Calculated properties

short-circuited HfN(110)/wurtzite AlN(0001)/HfN(110) capacitor, 8 cation planes thick, rock-salt HfN strained to fit the film, abrupt single-domain model, at the interface that the polarization points away from; r2SCAN+rVV10 (remark: not checked against measurements); areal density of contacts from the film's N to the electrode's Hf: 13.2 per nm²; shortest length of contacts from the film's N to the electrode's Hf: 2.10 Å; mean length of contacts from the film's N to the electrode's Hf: 2.37 Å; areal density of contacts from the film's Al to the electrode's Hf: 19.2 per nm²; shortest length of contacts from the film's Al to the electrode's Hf: 2.72 Å; mean length of contacts from the film's Al to the electrode's Hf: 3.16 Å